Calculations on a free-standing (100) film of 6 cation layers cut from polar orthorhombic (Pca21) ZrO2 (polar axis c, with 3 H2O taken up on each face per 26 Å² cell) with r2SCAN+rVV10 (remark: not checked against measurements; some molecules are loosely bound and turn easily; sensitive to the arrangement of H) yield a mean bond length in cation layer 1 (counted from the face with the higher vacuum level) of 2.148 Å, a mean bond length in cation layer 2 (counted from the face with the higher vacuum level) of 2.149 Å, a mean bond length in cation layer 3 (counted from the face with the higher vacuum level) of 2.149 Å, a mean bond length in cation layer 4 (counted from the face with the higher vacuum level) of 2.149 Å, a mean bond length in cation layer 5 (counted from the face with the higher vacuum level) of 2.149 Å and a mean bond length in cation layer 6 (counted from the face with the higher vacuum level) of 2.149 Å.
Calculations on a free-standing (011) film of 6 cation layers cut from polar orthorhombic (Pca21) Hf0.5Zr0.5O2 (polar axis c, Hf and Zr in alternate planes, with 1 × (F⁻ added on the positive face and O replaced by F on the negative face) per 37 Å² cell) with r2SCAN+rVV10 (remark: not checked against measurements) yield a mean bond length in cation layer 1 (counted from the polarization's positive face) of 2.076 Å, a mean bond length in cation layer 2 (counted from the polarization's positive face) of 2.133 Å, a mean bond length in cation layer 3 (counted from the polarization's positive face) of 2.141 Å, a mean bond length in cation layer 4 (counted from the polarization's positive face) of 2.138 Å, a mean bond length in cation layer 5 (counted from the polarization's positive face) of 2.143 Å and a mean bond length in cation layer 6 (counted from the polarization's positive face) of 2.080 Å.
With r2SCAN+rVV10, we obtain for a free-standing (112) film of 8 cation layers cut from tetragonal (P42/nmc) HfO2 (indexed on a 3.6 × 3.6 × 5.2 Å cell, with 3 × (O replaced by NH) on each face per 36 Å² cell) (remark: not checked against measurements) a mean bond length in cation layer 1 (counted from the surface, mean of both faces) of 2.133 Å, a mean bond length in cation layer 2 (counted from the surface, mean of both faces) of 2.130 Å, a mean bond length in cation layer 3 (counted from the surface, mean of both faces) of 2.151 Å and a mean bond length in cation layer 4 (counted from the surface, mean of both faces) of 2.135 Å.